{"compound": "In2Al8N8SbAs", "space_group": "P-4", "method": "DFT-HSE06", "hole mass (harmonic mean over directions) [m_e]": 2.015, "energy of mixing from InAl4N4As and InAl4N4Sb in the I-4 structure [meV/atom]": 5.731}
{"compound": "In3Ga3SeTe5", "space_group": "Cm", "method": "r2SCAN+D3(BJ)", "hole mass (harmonic mean over directions) [m_e]": 0.391}
{"compound": "FrLiZnPo2", "space_group": "I-4m2", "method": "DFT-PBEsol", "hole mass (harmonic mean over directions) [m_e]": 0.189, "shear modulus (Hill average) [GPa]": 12.94, "Young's modulus (Hill average) [GPa]": 32.18, "elastic constant C11 [GPa]": 44.73, "elastic constant C12 [GPa]": 8.63}
{"compound": "H2Al2TeSeO10", "space_group": "C2", "method": "DFT-r2SCAN", "remark": "doubtful", "hole mass (harmonic mean over directions) [m_e]": 3.333}
{"compound": "PbSi2Ge3", "space_group": "C2221", "method": "DFT-r2SCAN", "remark": "doubtful: the gap is so narrow that the bands may be inverted", "hole mass (harmonic mean over directions) [m_e]": 0.065}
{"compound": "HfSeHBr", "space_group": "R3m", "system": "2D form, 1 layer", "method": "r2SCAN+SOC", "hole mass (harmonic mean over directions) [m_e]": 0.513}
{"compound": "SrCaMgP2", "space_group": "Cmc21", "method": "OFR2", "hole mass (harmonic mean over directions) [m_e]": 0.482}
{"compound": "NaLiMgZrSe4", "space_group": "P2/m", "method": "TM", "hole mass (harmonic mean over directions) [m_e]": 0.461, "energy of mixing from Na2MgZrSe4 and Li2MgZrSe4 in the P2/m structure [meV/atom]": 16.93}
{"compound": "LaTeO4F", "space_group": "C2/m", "method": "DFT (LDA)", "remark": "doubtful", "hole mass (harmonic mean over directions) [m_e]": 4.176}
{"compound": "BaCaCdAsBi", "space_group": "Cmc21", "method": "DFT-r2SCAN", "hole mass (harmonic mean over directions) [m_e]": 0.159}
{"compound": "MgAlInSnO6", "space_group": "R3", "method": "OFR2", "remark": "doubtful", "hole mass (harmonic mean over directions) [m_e]": 2.370}
{"compound": "Tl4NiPtBr8", "space_group": "I4/mmm", "method": "DFT-r2SCAN", "remark": "doubtful", "hole mass (harmonic mean over directions) [m_e]": 7.586}
{"compound": "CaAg2GeS4", "space_group": "I222", "method": "r2SCAN-L", "hole mass (harmonic mean over directions) [m_e]": 0.457}
{"compound": "CoO8Cl2", "space_group": "R-3", "method": "r2SCAN+rVV10", "remark": "doubtful: differences from other cells or methods may come from unequal k-meshes, smearings or other settings", "hole mass (harmonic mean over directions) [m_e]": 6.728}
{"compound": "Sc2InAl2N5", "space_group": "Imm2", "method": "DFT-PBEsol", "hole mass (harmonic mean over directions) [m_e]": 0.505}
{"compound": "Cs2AgCoI6", "space_group": "P-3m1", "method": "DFT-PBEsol", "hole mass (harmonic mean over directions) [m_e]": 1.872}